## amorphous SiO2 with 4.1 OH per nm², O atom (in a molecule with no bond to the surface; bonded to C and Si; accepting an H bond from O) of intact adsorbed SiMe3(OMe), coverage 0.69 per nm²
r2SCAN+rVV10 results
remark: one small patch, and a learned potential made the glass; the surface is metastable, as it has a lower form
r(O-C): 1.43 angstrom
r(O-Si): 1.69 angstrom
H···A contact length of the accepted hydrogen bond (D = O): 1.72 angstrom
z coordinate relative to the highest non-hydrogen atom of the slab without adsorbate: -0.4 angstrom

## hydroxylated m-HfO$_{2}$($\bar{1}$11) with terminal and bridging OH coverages of 2.3 and 2.3 nm⁻², O atom (bonded to C) of intact adsorbed tricarbonyl(1,3-cyclohexadiene)ruthenium, coverage 0.76 per nm²
r2SCAN+rVV10 results
r(O-C): 1.14 angstrom
z coordinate relative to the highest non-hydrogen atom of the slab without adsorbate: 4.5 angstrom